Simulation summary

We ran ωB97M-V//ωB97X-D3(BJ) on the gas-phase reaction WCl5 + Si(O)(OSiH3)2 → W(OSiCl(OSiH3)2)Cl4 (second reactant: a molecular model of a silanone, which is an Si=O; surface modeled: silica) (remark: not checked against measurements; strong spin-orbit coupling is left out) and found that its enthalpy change of the reaction at 298 K is -332.4 kJ mol⁻¹, its molar Gibbs energy change on reaction at 100 °C and a pressure of 1 bar is -261.3 kJ mol⁻¹, its molar Gibbs energy change on reaction at 200 °C and a pressure of 1 bar is -242.1 kJ mol⁻¹, its molar Gibbs energy change on reaction at 300 °C and a pressure of 1 bar is -223.2 kJ mol⁻¹ and its molar Gibbs energy change on reaction at 400 °C and a pressure of 1 bar is -204.4 kJ mol⁻¹.
When the gas-phase dissociative electron attachment e⁻ + GeH2(NMe2) → GeH2⁻ + NMe2 is calculated with ωB97M-V//ωB97X-D3(BJ) (remark: not checked against measurements), the thermochemical threshold Eth(0 K) is 1.00 eV.
We ran DFT-HSE06 on O-site Cl in amorphous In-Ga mixed oxide ([In]:[Ga] = 1:2) (site-averaged, EF at the CBM, relative to ½Cl2 and ½O2) (remark: a learned potential made the glass; not checked against measurements; some of its traps are shallow in r2SCAN, and may ionise in a larger cell) and found that its E^f (q = -1) is 3.31 eV.
We ran DFT-PBEsol on a 3-atom Ag cluster on Ru(0001) (lowest form found, unreacted with the surface) (remark: the same calculation in r2SCAN+rVV10 missed its lab check) and found that its per-atom dissociation energy of the supported cluster into isolated adatoms is 0.12 eV, its binding energy of one atom to the rest of the adsorbed cluster, relative to an isolated adatom (positive if bound) is 0.24 eV, its energy per atom relative to the bulk metal is 0.01 eV and its mean adsorption energy per atom relative to free atoms (positive = exothermic) is 3.08 eV.